Simulation summary

Q: What does PET-OMAD-S (machine-learned potential) give for MgLiRbS₂ (I4̄m2)?
A: The volume is 23 Å3/atom.

Task: estimate the rVV10 result for TaSn₂Se₄Te₂ (C2/m) (under biaxial strain of -1% in the (001) plane).
Answer: volume 28 Å3/atom

Task: estimate the DFT (PBEsol) result for Ca₂SrTe₃ (P3̄m1) (remark: doubtful: it relaxed to a cell whose proportions differ from the given one's by over 8%).
Answer: volume 33 Å3/atom

Task: estimate the r2SCAN0 result for PdCaTe (F4̄3m).
Answer: volume 24 Å3/atom